Simulation summary

[DFT (r2SCAN)] Ba2CaAsO6 (Fm-3m): C11 = 220 GPa, C12 = 72.4 GPa, C44 = 57.1 GPa
[DFT (r2SCAN)] Ca5Si2N6 (C2/m): C46 = -9.9 GPa
[DFT (r2SCAN)] CrFePt6 (P4/mmm): C11 = 336 GPa, C12 = 193 GPa, C13 = 192 GPa, C33 = 336 GPa, C44 = 111 GPa, C66 = 115 GPa
[DFT (r2SCAN)] Hf2PdSi2 (C2/m): C44 = 112 GPa, C55 = 101 GPa, C66 = 104 GPa, C15 = 4.0 GPa, C25 = 7.3 GPa, C35 = 3.0 GPa
[DFT (r2SCAN)] ZnSe3O9 (Cc): C11 = 49.2 GPa, C12 = 17.7 GPa, C13 = 31.1 GPa, C22 = 50.5 GPa, C23 = 21.4 GPa, C33 = 32.5 GPa
[DFT (r2SCAN)] LaYScZn (P4mm): C11 = 87.7 GPa, C12 = 19.2 GPa, C13 = 30.9 GPa, C33 = 74.5 GPa, C44 = 41.4 GPa, C66 = 36.4 GPa
[DFT (r2SCAN)] MnTi4Se8 (C2/m): C44 = 46.1 GPa, C55 = 25.1 GPa, C66 = 26.6 GPa, C15 = -0.5 GPa, C25 = -5.6 GPa, C35 = 3.3 GPa
[r2SCAN+U] BiFeCr2O8 (C2/m): C46 = 3.5 GPa